First-principles data

At the PET-OMat-S (machine-learned potential) level, NaInO₂ (space group I4̄2d) (remark: doubtful: it relaxed to a cell whose proportions differ from the given one's by over 8%) shows a lowest optical phonon at the zone centre (negative if imaginary) of 137.3 cm⁻¹.

According to MACE-MPA-0 (machine-learned potential), Ag₂CoSn (space group P6₃/mmc) (at the lattice parameters of Mg₂CoSn) has a lowest optical phonon at the zone centre (negative if imaginary) of 54.31 cm⁻¹.

At the PET-MAD-S 1.6 (machine-learned potential) level, FrYSe₂ (space group R3̄m) (+0.8% axial strain in the [112̄0] direction) shows a lowest optical phonon at the zone centre (negative if imaginary) of 37.12 cm⁻¹.

At the MEAM (force field) level, MoPt₂ (space group Immm) ((100) biaxial strain, ε = +1.6%) shows a lowest optical phonon at the zone centre (negative if imaginary) of 68.11 cm⁻¹.

According to r2SCAN, Y₃Sc₂GaN₆ (space group Cmmm) has a lowest optical phonon at the zone centre (negative if imaginary) of -239.3 cm⁻¹.

According to PBEsol, HgGaAlS3Se (space group P1) has a lowest optical phonon at the zone centre (negative if imaginary) of 53.82 cm⁻¹, a mean electronic relative permittivity of 6.947 and a long-wavelength refractive index (mean over directions) of 2.636.

According to PBEsol, CaAgZn₂ (space group R3m) has a lowest optical phonon at the zone centre (negative if imaginary) of 53.89 cm⁻¹, a resistivity from phonons at 300 K (in the basal plane) of 12.51 μΩ cm, a resistivity from phonons at 300 K (along c) of 33.87 μΩ cm, an electron-phonon coupling constant λ of 0.649 and an electrons' mean free path at 300 K of 6.744 nm.

According to r2SCAN, BaAg₂SnS₂Se₂ (space group C2) ((001) biaxial strain, ε = +2%) has a lowest optical phonon at the zone centre (negative if imaginary) of 36.85 cm⁻¹.

At the r2SCAN level, Pd₂In₃ (space group P3̄m1) (uniaxial [112̄0] strain of +2%, laterally clamped) shows a lowest optical phonon at the zone centre (negative if imaginary) of 86.23 cm⁻¹.

According to PET-OMat-S (machine-learned potential), CsNaHgTe₂ (space group I4̄m2) has a lowest optical phonon at the zone centre (negative if imaginary) of 36.69 cm⁻¹.

At the r2SCAN level, MgZrSiO₅ (space group Cc) shows a lowest optical phonon at the zone centre (negative if imaginary) of 100.6 cm⁻¹, a mean electronic relative permittivity of 3.286 and a long-wavelength refractive index (mean over directions) of 1.813.

At the PBEsol level, In₂Ni₂Te (space group P6̄m2) shows a lowest optical phonon at the zone centre (negative if imaginary) of 53.35 cm⁻¹.

According to r2SCAN+rVV10, Pb₃Zn₂Se₅ (space group R3m) ((0001) biaxial strain, ε = +2%) has a lowest optical phonon at the zone centre (negative if imaginary) of 20.45 cm⁻¹.

At the r2SCAN level, CrTiSi₂C₄ (space group P3m1) shows a lowest optical phonon at the zone centre (negative if imaginary) of 87.37 cm⁻¹.

According to PBEsol, TiNbAl (space group Imm2) has a lowest optical phonon at the zone centre (negative if imaginary) of 168.8 cm⁻¹, an electron-phonon coupling constant λ of 0.707 and an electrons' mean free path at 300 K of 2.219 nm.

According to PET-OMat-S (machine-learned potential), HfTi₃Zn₂ (space group P4mm) has a lowest optical phonon at the zone centre (negative if imaginary) of 94.27 cm⁻¹.